Computed values

Q: What does r2SCAN with independent particles and HSEsol's gap, where absorption reaches 1 per μm give for Ag$_2$CdSiTe$_3$S (Cm, monoclinic) (gap: own, wavelength: 589, thickness: 500) (remark: by direct transitions alone, 0.28 eV above the indirect gap)?
A: The photon energy at which absorption reaches 1 per μm is 1.43 eV.

Task: estimate the G0W0 from r2SCAN result for Zr$_4$Ni$_2$N (Fd$\bar{3}$m, cubic).
Answer: lifetime of electrons at 2 eV by G0W0 4.7 fs, inelastic mean free path of electrons at 2 eV by G0W0 1.5 nm, inelastic mean free path of electrons at 5 eV by G0W0 0.3 nm, lifetime of holes at 2 eV by G0W0 5.5 fs and inelastic mean free path of holes at 2 eV by G0W0 0.4 nm

Task: estimate the HSE06 result for Ba$_4$Mo$_3$O$_{10}$ (I4/mmm, tetragonal).
Answer: computed band gap 0.00 eV

Task: estimate the r²SCAN result for the (101) surface of Cd$_3$Te$_2$S (Cc, monoclinic).
Answer: surface energy 0.31 J/m²

Task: estimate the HSE06 result for Zn3Hf2O7 (Cmc21).
Answer: computed least direct gap 4.34 eV, density 8.08 g/cm³ and energy above competing phases 107 meV/atom

Task: estimate the HSE06 result for InI$_2$ (Pnna, orthorhombic).
Answer: formation energy -0.62 eV per atom

Q: What does r²SCAN give for TiP$_2$ (Pnma, orthorhombic)?
A: The resistivity at 300 K of a square wire 8 nm wide in r2SCAN, with any correction for spin-orbit coupling is 65.7 μΩ cm, the Drude lifetime of the electrons at 300 K in r2SCAN, with any correction for spin-orbit coupling is 21.0 fs, the phonon-limited resistivity at 77 K by Ziman's formula in r2SCAN, with any correction for spin-orbit coupling is 3.67 μΩ cm, the plasma energy in r2SCAN, with any correction for spin-orbit coupling is 2.23 eV, the rise of the phonon-limited resistivity with temperature at 300 K in r2SCAN, with any correction for spin-orbit coupling is 0.416 % per K and the ratio of the highest to the lowest resistivity by direction is 2.45.

Q: What does AMSET without the carriers' screening of phonons (r2SCAN's bands fitted to HSE06's, without spin-orbit coupling) give for Al$_4$Bi$_3$As (P$\bar{4}$3m, cubic) (temperature: 900, bands: hse06, carriers: electrons, doping: 19)?
A: The share of polar phonons in the pure crystal's scattering of electrons at 900 K is 86 %, the rate at which polar phonons scatter electrons in the pure crystal at 900 K is 13.1 per ps, the conductivity with 10¹⁹ electrons per cm³ at 900 K by AMSET is 1004 S/cm and the Seebeck coefficient with 10¹⁹ electrons per cm³ at 900 K by AMSET is -124 μV/K.

Q: What does HSE06 give for NaSr$_3$RuO$_6$ (R$\bar{3}$c, rhombohedral)?
A: The computed least direct gap is 2.93 eV.

Q: What does r2SCAN+U give for manganotapiolite (MnTa$_2$O$_6$)?
A: The bulk modulus is 196 GPa.

Q: What does an optimally tuned hybrid (PBE-based) give for Sr$_2$Sb$_2$O$_7$ (Imma, orthorhombic)?
A: The tuned share of exact exchange at short range is 28.0 % and the spread of the Wannier function that it's tuned on is 1.10 Å².

Task: estimate the r2SCAN, with independent particles result for SrAu$_8$Zn$_4$ (I4/mmm, tetragonal).
Answer: film's extinction coefficient k at 365 nm 2.14 and film's refractive index n at 365 nm 1.15

Task: estimate the r2SCAN+rVV10 result for CuZn$_2$GaTe$_4$ (I$\bar{4}$2m, tetragonal).
Answer: lattice thermal conductivity along a at 300 K by the Boltzmann equation in r2SCAN 13.18 W/(m K), lattice thermal conductivity along b at 300 K by the Boltzmann equation in r2SCAN 13.18 W/(m K), lattice thermal conductivity along c at 300 K by the Boltzmann equation in r2SCAN 13.12 W/(m K), free path beyond which half of the heat is carried at 300 K by the Boltzmann equation in r2SCAN 187.8 nm, mean lattice thermal conductivity with one isotope of each element at 300 K by the Boltzmann equation in r2SCAN 13.51 W/(m K) and share of the heat-carrying phonons' scattering that is by four-phonon collisions at 300 K by the Boltzmann equation in r2SCAN 16.2 %

Task: estimate the r2SCAN+rVV10 result for CuAlTeSe (Cc, monoclinic).
Answer: volume 24.1 Å³ per atom

Task: estimate the r²SCAN result for Hf3SnN (Cmcm).
Answer: resistivity times mean free path 18.2 10⁻¹⁶ Ω m², resistivity times mean free path, along the best axis 10.0 10⁻¹⁶ Ω m², resistivity times mean free path, along the worst axis 37.5 10⁻¹⁶ Ω m² and spin polarisation of the current, negative for the minority spin 0.00 %

Task: estimate the r2SCAN+U result for MgMn$_2$(PO$_4$)$_2$ (P2$_1$/c, monoclinic).
Answer: bulk modulus 89 GPa